Computed values

HSE06 gives AgCuGeSe₃ (space group Cc, #9) a volume of 24 Å³ per atom.
r2SCAN predicts that a (0001) slab of O₂Zr₃ (space group R3̄c, #167) has a specific surface energy of 1.8 J/m^2.
r2SCANh predicts that Cr₁₁SbSi₂₄ (space group F222, #22) has a computed energy gap of 0.0 eV.
RPBE against the same mixture relaxed again gives Hf₄N₅Nb (space group I4/m, #87) (compare: mixture) an energy above the competing-phase mixture (RPBE) of 38 meV/atom.
r2SCAN predicts that GeTi (space group Pnma, #62) has a total magnetic moment per atom of 0.0 μ_B/atom.
r2SCAN gives CdIn₂P₄Sn (space group I4̄2m, #121) a ρ of 4.74 g/cc, a formation energy with respect to competing phases of 1 meV/atom and an E_coh of 3.11 eV per atom.
r2SCAN+rVV10 gives DyBiSe3 (space group R3m) (remark: 4f moments left out) a total magnetic moment per atom of 0.0 μ_B/atom.
r2SCAN gives rocksalt NZr (space group Fm3̄m, #225) (without spin polarization) a ρ of 7.25 g/cc, an E_coh of 7.17 eV per atom and an electronic DOS g(EF) of 0.326 per eV per atom. Measurements on NZr (Fm-3m) find a density of 7.18 g/cm³ and a cohesive energy of 335 kcal/mol.
r2SCAN predicts that the (20-1) surface of Zr8O2N3 (space group C2/m) has a specific surface energy of 1.5 J/m^2.
r2SCAN predicts that a (310) slab of CaNi₇O₁₂ (space group Im3̄, #204) has a specific surface energy of 1.6 J/m^2.
r2SCAN+U predicts that a (112̄0) slab of LiNbO3-type MnO₃Ti has a ΔE_H* (anion site) of -0.02 eV.
r2SCANh gives Cs₃I₇In₂ (space group I4/mmm, #139) a ρ of 4.37 g/cc and a formation energy with respect to competing phases of 50 meV/atom.
RPBE gives a (111) slab of BiLaSe (space group P4/nmm, #129) an adsorption energy of atomic hydrogen at the GGA-RPBE level of 0.38 eV.
HSEsol predicts that F₄₈In₈P₇Tc (space group P1̄, #2) has a volume of 16 Å³ per atom.
r2SCAN gives Bi₃O₆Sm (space group R3, #146) a volume of 16 Å³ per atom.
r2SCAN gives Co₄Ge₆Mn (space group I4̄2m, #121) a shear modulus μ of 73 GPa and an elastic modulus of 188 GPa.
r2SCAN gives a Cᵢ center in Al₈Ge (space group I4/mmm, #139) a volume occupied by a single inserted C atom of 5.9 Å^3 and a net cell magnetic moment change ΔM for one added C atom of 0.00 μ_B.
the study of adsorption in HSE06+D4 (starting from r2SCAN+rVV10's structures) gives the (10-1) surface of LaSb3Se6 (space group P21/m) a CO adsorption energy (HSE06+D4) of -0.14 eV.
r2SCAN+rVV10 predicts that Ba₂S₃ (space group I4₁md, #109) has an E_f of -2.0 eV per atom.
r2SCAN gives Co₃Ni (space group P6₃/mmc, #194) an E_f of 0.0 eV per atom.
HSE06 predicts that TbGaSn2O7 (space group P21/c) (remark: 4f levels left out) has a computed energy gap of 3.8 eV.
r2SCAN+rVV10 gives a (011̄2) slab of F₆MnRe (space group R3̄, #148) a semilocal electron affinity χ = E_vac − EC of 4.55 eV and a semi-local DFT ionization potential (IP) of 7.11 eV.
PBEsol predicts that a (001) slab of epsilon1-Cu₃Ge (space group Pmmn, #59) has a specific surface energy of 1.1 J/m^2.
r2SCAN gives Ca₄₇MnO₁₆Sn₁₆ (space group I4/mmm, #139) an E_f of -1.8 eV per atom.